Computed values

| Compound | Theory | Remark | Adsorption energy from the free atom (negative if bound) [eV] |
|---|---|---|---|
| one Mo adatom on 0.25 ML C/Cu(100) | RPBE | the same calculation in r2SCAN+rVV10 missed its lab check on metal adatoms; the adatom is metastable, as it's lower once it enters or rearranges the surface; the added element's arrangement is assumed | -3.244 |
| single Mo adatom on one layer of pseudomorphic Al on Ru(0001) | DFT (PBEsol) | the same calculation in r2SCAN+rVV10 missed its lab check on metal adatoms; functionals disagree on its spin; the added element's arrangement is assumed | -3.625 |